DFT results

η-Ni₃Ti (P6₃/mmc), electron carriers
functional: r2SCAN + spin-orbit coupling
remark: The undoped crystal's own electrons and holes change the coefficient by 10 μV/K or more up to 10²¹ per cm³ at 300 K, up to 10²¹ at 600 K and up to 10²¹ at 900 K, and the second set's often at heavier doping and lower temperature too. Those values, of which some even have their sign reversed, hang on the overlap, and on giving electrons and holes the same relaxation time
thermopower at 900 K for a doping level of 1e+18 cm⁻³: 9 μV/K
thermopower at 900 K for a doping level of 1e+19 cm⁻³: 9 μV/K
thermopower at 900 K for a doping level of 1e+20 cm⁻³: 8 μV/K

TiPtSi (F-43m), electrons
functional: HSE06 + spin-orbit coupling
thermopower at 900 K for a doping level of 1e+18 cm⁻³: -734 μV/K
thermopower at 900 K for a doping level of 1e+19 cm⁻³: -537 μV/K
thermopower at 900 K for a doping level of 1e+20 cm⁻³: -344 μV/K
thermopower at 900 K for a doping level of 1e+21 cm⁻³: -188 μV/K

BaBiCu (P6₃/mmc), positive charge carriers (holes)
functional: r2SCAN + spin-orbit coupling
remark: The undoped crystal's own electrons and holes change the coefficient by 10 μV/K or more up to 10²⁰ per cm³ at 300 K, up to 10²⁰ at 600 K and up to 10²⁰ at 900 K, and the second set's often at heavier doping and lower temperature too. Those values, of which some even have their sign reversed, hang on the overlap, and on giving electrons and holes the same relaxation time. r2SCAN can close a real gap
thermopower at 900 K for a doping level of 1e+19 cm⁻³: -17 μV/K
thermopower at 900 K for a doping level of 1e+20 cm⁻³: 12 μV/K

half-Heusler BiCoZr, positive charge carriers (holes)
functional: HSE06 + spin-orbit coupling
thermopower at 900 K for a doping level of 1e+18 cm⁻³: 714 μV/K
thermopower at 900 K for a doping level of 1e+19 cm⁻³: 555 μV/K
thermopower at 900 K for a doping level of 1e+20 cm⁻³: 363 μV/K
thermopower at 900 K for a doping level of 1e+21 cm⁻³: 204 μV/K

Sr2Al6O11 (Pnnm), holes
functional: HSE06 + spin-orbit coupling
remark: The holes are so heavy that they may hop rather than move in bands, which the calculation assumes
thermopower at 900 K for a doping level of 1e+18 cm⁻³: 734 μV/K
thermopower at 900 K for a doping level of 1e+19 cm⁻³: 535 μV/K
thermopower at 900 K for a doping level of 1e+20 cm⁻³: 336 μV/K
thermopower at 900 K for a doping level of 1e+21 cm⁻³: 132 μV/K

Cl₆Cs₂Pb (Fm3̄m), positive charge carriers (holes)
functional: HSE06 + spin-orbit coupling
thermopower at 900 K for a doping level of 1e+18 cm⁻³: 891 μV/K
thermopower at 900 K for a doping level of 1e+19 cm⁻³: 693 μV/K
thermopower at 900 K for a doping level of 1e+20 cm⁻³: 494 μV/K
thermopower at 900 K for a doping level of 1e+21 cm⁻³: 298 μV/K

Sr3GeO (Pnma), electrons
functional: HSE06 + spin-orbit coupling
thermopower at 900 K for a doping level of 1e+21 cm⁻³: -69 μV/K

S₂Sn (Fd3̄m), positive charge carriers (holes)
functional: HSE06 + spin-orbit coupling
thermopower at 900 K for a doping level of 1e+18 cm⁻³: 854 μV/K
thermopower at 900 K for a doping level of 1e+19 cm⁻³: 656 μV/K
thermopower at 900 K for a doping level of 1e+20 cm⁻³: 457 μV/K
thermopower at 900 K for a doping level of 1e+21 cm⁻³: 260 μV/K

LuNbO4 (C2/m), holes
functional: HSE06 + spin-orbit coupling
remark: The holes are so heavy that they may hop rather than move in bands, which the calculation assumes
thermopower at 900 K for a doping level of 1e+18 cm⁻³: 896 μV/K
thermopower at 900 K for a doping level of 1e+19 cm⁻³: 698 μV/K
thermopower at 900 K for a doping level of 1e+20 cm⁻³: 499 μV/K
thermopower at 900 K for a doping level of 1e+21 cm⁻³: 299 μV/K

Bi₃STe₂ (P3̄m1), positive charge carriers (holes)
functional: r2SCAN + spin-orbit coupling
remark: The undoped crystal's own electrons and holes change the coefficient by 10 μV/K or more up to 10¹⁹ per cm³ at 300 K, up to 10²⁰ at 600 K and up to 10²⁰ at 900 K, and the second set's often at heavier doping and lower temperature too. Those values hang on the gap, and on giving electrons and holes the same relaxation time. r2SCAN usually makes a gap too narrow. HSE06 gives these bands a gap of 0.04 eV
thermopower at 900 K for a doping level of 1e+18 cm⁻³: 1 μV/K
thermopower at 900 K for a doping level of 1e+19 cm⁻³: 3 μV/K
thermopower at 900 K for a doping level of 1e+20 cm⁻³: 28 μV/K

Ca₂Ni₃O₈ (C2/m), positive charge carriers (holes)
functional: HSE06 + spin-orbit coupling
thermopower at 900 K for a doping level of 1e+18 cm⁻³: 817 μV/K
thermopower at 900 K for a doping level of 1e+19 cm⁻³: 618 μV/K
thermopower at 900 K for a doping level of 1e+20 cm⁻³: 420 μV/K
thermopower at 900 K for a doping level of 1e+21 cm⁻³: 228 μV/K

Sr8Cu3In4N5 (Immm), electrons
functional: r2SCAN + spin-orbit coupling
remark: The undoped crystal's own electrons and holes change the coefficient by 10 μV/K or more up to 10²¹ per cm³ at 300 K, up to 10²¹ at 600 K and up to 10²¹ at 900 K, and the second set's often at heavier doping and lower temperature too. Those values, of which some even have their sign reversed, hang on the overlap, and on giving electrons and holes the same relaxation time. r2SCAN can close a real gap
thermopower at 900 K for a doping level of 1e+18 cm⁻³: 8 μV/K
thermopower at 900 K for a doping level of 1e+19 cm⁻³: 8 μV/K
thermopower at 900 K for a doping level of 1e+20 cm⁻³: 7 μV/K

AuCaScSe₃ (P2₁/m), positive charge carriers (holes)
functional: HSE06 + spin-orbit coupling
thermopower at 900 K for a doping level of 1e+18 cm⁻³: 8 μV/K

γ-In₂Se₃ (P6₁), positive charge carriers (holes)
functional: HSE06 + spin-orbit coupling
thermopower at 900 K for a doping level of 1e+18 cm⁻³: 713 μV/K
thermopower at 900 K for a doping level of 1e+19 cm⁻³: 515 μV/K
thermopower at 900 K for a doping level of 1e+20 cm⁻³: 319 μV/K
thermopower at 900 K for a doping level of 1e+21 cm⁻³: 134 μV/K

Ba₄N₄V (P1̄), electron carriers
functional: HSE06 + spin-orbit coupling
thermopower at 900 K for a doping level of 1e+18 cm⁻³: -7 μV/K

Ag₄O₅Te (I4/m), positive charge carriers (holes)
functional: HSE06 + spin-orbit coupling
thermopower at 900 K for a doping level of 1e+18 cm⁻³: -339 μV/K
thermopower at 900 K for a doping level of 1e+19 cm⁻³: 428 μV/K
thermopower at 900 K for a doping level of 1e+20 cm⁻³: 466 μV/K
thermopower at 900 K for a doping level of 1e+21 cm⁻³: 272 μV/K